Pt2SbSn in P-6m2 / DFT (PBEsol) / E_form: -0.51 eV/atom
AsTeZr in Immm / r2SCAN+rVV10 / net magnetic moment μ: 0.00 μ_B/atom